Simulation summary

At the RPBE level, Ti_1 on clean RuAl(110) (remark: the same calculation in r2SCAN+rVV10 missed its lab check on metal adatoms) shows an adatom adsorption energy, E<sub>ads</sub> = E(slab+atom) − E(slab) − E(atom) of -5.366 eV.
At the HSE06+D3(BJ)//r2SCAN+rVV10 level, a single Mo adatom on bare β-Si3N4(0001) (remark: the same calculation in r2SCAN+rVV10 missed its lab check on metal adatoms; the surface is metastable, as it has a lower form) shows an adatom adsorption energy, E<sub>ads</sub> = E(slab+atom) − E(slab) − E(atom) of -5.384 eV.
At the GGA-PBEsol level, a single Hf adatom on Ti(0001) (remark: the same calculation in r2SCAN+rVV10 missed its lab check on metal adatoms; the program warned about an electronic state) shows an adatom adsorption energy, E<sub>ads</sub> = E(slab+atom) − E(slab) − E(atom) of -6.032 eV.
At the GGA-PBEsol level, one adsorbed Cr atom on an Au(111) substrate (remark: the same calculation in r2SCAN+rVV10 missed its lab check on metal adatoms) shows an adatom adsorption energy, E<sub>ads</sub> = E(slab+atom) − E(slab) − E(atom) of -2.689 eV.
At the r2SCAN+rVV10 level, a single Cu adatom on I-covered Pt(111) (θ_I = 0.25 ML) (remark: this method missed its lab check on metal adatoms; the slab's magnetism may be an artefact; the added element's arrangement is assumed) shows an adatom adsorption energy, E<sub>ads</sub> = E(slab+atom) − E(slab) − E(atom) of -4.037 eV.
According to HSE06+D3(BJ)//r2SCAN+rVV10, a lone Pt atom adsorbed on H-covered Si(100)-2×1 (two H per dimer, one on each Si atom) (remark: the same calculation in r2SCAN+rVV10 missed its lab check on metal adatoms; the adatom is metastable, as it's lower once it enters or rearranges the surface) has an adatom adsorption energy, E<sub>ads</sub> = E(slab+atom) − E(slab) − E(atom) of -4.691 eV.
At the RPBE level, a single Mo adatom on Ru(0001) with a quarter monolayer of I (remark: the same calculation in r2SCAN+rVV10 missed its lab check on metal adatoms; the added element's arrangement is assumed) shows an adatom adsorption energy, E<sub>ads</sub> = E(slab+atom) − E(slab) − E(atom) of -4.279 eV.
At the GGA-PBEsol level, one Pt adatom on the Ag(111) surface biaxially compressed by 3% (remark: the same calculation in r2SCAN+rVV10 missed its lab check on metal adatoms) shows an adatom adsorption energy, E<sub>ads</sub> = E(slab+atom) − E(slab) − E(atom) of -4.153 eV.
At the RPBE level, one adsorbed S atom on an W(110) substrate (remark: not checked against measurements) shows an adatom adsorption energy, E<sub>ads</sub> = E(slab+atom) − E(slab) − E(atom) of -5.829 eV.
According to RPBE, a single Ni adatom on Cu(111) under 3% of biaxial compression (remark: the same calculation in r2SCAN+rVV10 missed its lab check on metal adatoms; functionals disagree on its spin) has an adatom adsorption energy, E<sub>ads</sub> = E(slab+atom) − E(slab) − E(atom) of -2.567 eV.
At the HSE06+D3(BJ)//r2SCAN+rVV10 level, a lone Nb adatom on an octahedrally coordinated (1T) HfS<sub>2</sub> monolayer (remark: the same calculation in r2SCAN+rVV10 missed its lab check on metal adatoms) shows an adatom adsorption energy, E<sub>ads</sub> = E(slab+atom) − E(slab) − E(atom) of -4.679 eV.
According to RPBE, one adsorbed Sb atom on an Al(110) substrate (remark: not checked against measurements) has an adatom adsorption energy, E<sub>ads</sub> = E(slab+atom) − E(slab) − E(atom) of -3.222 eV.
According to rev-vdW-DF2, a single Ti adatom on bare TiN(111), ending in Ti (remark: the same calculation in r2SCAN+rVV10 missed its lab check on metal adatoms) has an adatom adsorption energy, E<sub>ads</sub> = E(slab+atom) − E(slab) − E(atom) of -4.652 eV.
At the r2SCAN+rVV10 level, a single P adatom on Ni(100) (remark: not checked against measurements) shows an adatom adsorption energy, E<sub>ads</sub> = E(slab+atom) − E(slab) − E(atom) of -5.933 eV.
At the GGA-PBEsol level, a single B adatom on Ta(100) (remark: not checked against measurements) shows an adatom adsorption energy, E<sub>ads</sub> = E(slab+atom) − E(slab) − E(atom) of -7.834 eV.
According to r2SCAN+rVV10, one adsorbed Sn atom on an Ir(100) substrate (remark: this method missed its lab check on metal adatoms) has an adatom adsorption energy, E<sub>ads</sub> = E(slab+atom) − E(slab) − E(atom) of -5.974 eV.
According to r2SCAN+rVV10, a single Zr adatom on bare CoSi2(111), ending in a Si-Co-Si trilayer (remark: this method missed its lab check on metal adatoms) has an adatom adsorption energy, E<sub>ads</sub> = E(slab+atom) − E(slab) − E(atom) of -7.626 eV.
At the rev-vdW-DF2 level, a lone Ga adatom on an octahedrally coordinated (1T) PtS<sub>2</sub> monolayer (remark: the same calculation in r2SCAN+rVV10 missed its lab check on metal adatoms) shows an adatom adsorption energy, E<sub>ads</sub> = E(slab+atom) − E(slab) − E(atom) of -1.909 eV.
At the RPBE level, one adsorbed N atom on an Os(0001) substrate (remark: not checked against measurements) shows an adatom adsorption energy, E<sub>ads</sub> = E(slab+atom) − E(slab) − E(atom) of -5.806 eV.
According to r2SCAN+rVV10, one adsorbed Zr atom on an Rh(100) substrate (remark: this method missed its lab check on metal adatoms; the program warned about an electronic state) has an adatom adsorption energy, E<sub>ads</sub> = E(slab+atom) − E(slab) − E(atom) of -8.022 eV.
At the r2SCAN+rVV10 level, one adsorbed Cr atom on an Hf(0001) substrate (remark: this method missed its lab check on metal adatoms; the slab's magnetism may be an artefact) shows an adatom adsorption energy, E<sub>ads</sub> = E(slab+atom) − E(slab) − E(atom) of -3.059 eV.
According to HSE06+D3(BJ)//r2SCAN+rVV10, a single C adatom on one-layer MoSe<sub>2</sub> (remark: not checked against measurements; the adatom is metastable, as it's lower once it enters or rearranges the surface) has an adatom adsorption energy, E<sub>ads</sub> = E(slab+atom) − E(slab) − E(atom) of -4.114 eV.
At the r2SCAN+rVV10 level, a single Na adatom on diamond(111), with one H on each top C atom (remark: this method missed its lab check on metal adatoms) shows an adatom adsorption energy, E<sub>ads</sub> = E(slab+atom) − E(slab) − E(atom) of -0.166 eV.
According to HSE06+D3(BJ)//r2SCAN+rVV10, H₁/h-BN monolayer (single adatom) (remark: not checked against measurements) has an adatom adsorption energy, E<sub>ads</sub> = E(slab+atom) − E(slab) − E(atom) of -0.026 eV.